DFT results

r2SCAN predicts that an O atom (bonded to 3 Ga; 2.67 Å from the defect) at interstitial H (charge -1; as H on metal; nearest metals Zn at 1.6 Å, Ga at 1.9 Å, Ga at 2.9 Å, Ga at 2.9 Å and Ga at 3.0 Å) in amorphous Ga-Zn-O with Ga:Zn = 2:1 (remark: such values missed their lab check; a learned potential made the glass; usually not the lowest form at this charge) has a ¹⁷O C_Q of 5.33 MHz and an asymmetry η_Q of the quadrupole coupling tensor of 0.09.